DFT results

HSE06-D3(BJ)//r2SCAN+rVV10 gives an inhibitor layer of phenol (bound by phenol + OH* → C6H5O* + H2O) on amorphous SiO$_{2}$ film surface with an areal OH density of 4.1/nm² (1.45 nm² of surface per supercell) (remark: r2SCAN+rVV10 missed its lab check on layers' densities and losses; one patch of a glass that a learned potential made; the slab has a lower form; this layer may not form) a maximum coverage before sites run out or added molecules gain over 0.7 eV less than the first of 4.1 molecules per nm².